{"compound": "scandium bismuth selenide (Sc3Bi2Se)", "space_group": "Fddd", "method": "r2SCAN, for the best-conducting or the mean polarisation", "remark": "above a zero of ε1 at 0.79 eV that is too damped to count", "energy of the lowest plasmon for the best-conducting or the mean polarisation [eV]": 15.91}
{"compound": "Th4Ge3S", "space_group": "R-3m", "method": "r2SCAN, for the best-conducting or the mean polarisation", "remark": "above a zero of ε1 at 1.02 eV that is too damped to count", "energy of the lowest plasmon for the best-conducting or the mean polarisation [eV]": 14.95}
{"compound": "LiNiZn3 intermetallic", "space_group": "Cmcm", "method": "r2SCAN, for the best-conducting or the mean polarisation", "energy of the lowest plasmon for the best-conducting or the mean polarisation [eV]": 13.17}
{"compound": "magnesium gallium germanide (Mg6GaGe2)", "space_group": "P-62m", "system": "wavelength: 1240, thickness: 10", "method": "r2SCAN+rVV10, for the best-conducting or the mean polarisation", "remark": "above a zero of ε1 at 1.27 eV that is too damped to count", "energy of the lowest plasmon for the best-conducting or the mean polarisation [eV]": 13.59}